| Formula | Symmetry | System | Functional | Result |
|---|---|---|---|---|
| ZrHf2SSe5 | P3m1 | +1% uniaxial strain along [0001] | r2SCAN+rVV10 | lowest optical phonon at the zone centre (negative if imaginary) 16.96 cm⁻¹ |
| HfSi5N8 | Pm, monoclinic | - | SevenNet-l3i5 (machine-learned potential) | lowest optical phonon at the zone centre (negative if imaginary) 54.34 cm⁻¹ |
| Co2NiSi6 | I4/mmm | +2% uniaxial strain along [100], other dimensions held | MACE-MPA-0 (machine-learned potential) | lowest optical phonon at the zone centre (negative if imaginary) 125.8 cm⁻¹ |
| Mg4GeSiO8 | C2/m, monoclinic | - | DFT-PBE | lowest optical phonon at the zone centre (negative if imaginary) 163.9 cm⁻¹; mean electronic relative permittivity 3.241; long-wavelength refractive index (mean over directions) 1.800 |
| Cd3Hg2Te5 | R3m, rhombohedral | - | MACE-MPA-0 (machine-learned potential) | lowest optical phonon at the zone centre (negative if imaginary) 17.67 cm⁻¹ |
| antifluorite Na2S | - | - | DFT-PBE | lowest optical phonon at the zone centre (negative if imaginary) 181.8 cm⁻¹; mean electronic relative permittivity 3.485 |
| CdZnTe2 | R3m | - | DFT-PBEsol | lowest optical phonon at the zone centre (negative if imaginary) 29.46 cm⁻¹ |
| TiWAl6 | P4/mmm, tetragonal | - | DFT-r2SCAN | lowest optical phonon at the zone centre (negative if imaginary) 137.1 cm⁻¹ |
| Mg7La | P4/mmm, tetragonal | under biaxial strain of +1% in the (001) plane | DFT-PBEsol | lowest optical phonon at the zone centre (negative if imaginary) 62.33 cm⁻¹ |
| SnGe | P6_3mc, hexagonal | uniaxial [11-20] strain of +1.6%, laterally clamped | DFT-r2SCAN | lowest optical phonon at the zone centre (negative if imaginary) 41.03 cm⁻¹ |
| MgZnO2 | P3m1 | +3% biaxial strain in the (0001) plane | DFT-PBEsol | lowest optical phonon at the zone centre (negative if imaginary) 146.5 cm⁻¹; mean electronic relative permittivity 3.902; long-wavelength refractive index (mean over directions) 1.976 |
| tetragonal BaTiO3 | - | under biaxial strain of +0.8% in the (100) plane | DFT-PBEsol | lowest optical phonon at the zone centre (negative if imaginary) -157.6 cm⁻¹ |
| LiInTe2 | R3m, rhombohedral | - | PET-OMat-S+D3(BJ) (machine-learned potential) | lowest optical phonon at the zone centre (negative if imaginary) 25.52 cm⁻¹ |
| AlN | P6_3/mmc, hexagonal | - | DFT-PBEsol | lowest optical phonon at the zone centre (negative if imaginary) 196.9 cm⁻¹ |
| zinc-blende ZnS | - | under biaxial strain of +2% in the (111) plane | Stillinger-Weber (force field) | lowest optical phonon at the zone centre (negative if imaginary) 460.7 cm⁻¹ |
| Mg3Y2P4 | P-43m, cubic | - | MACE-MPA-0 (machine-learned potential) | lowest optical phonon at the zone centre (negative if imaginary) 94.95 cm⁻¹ |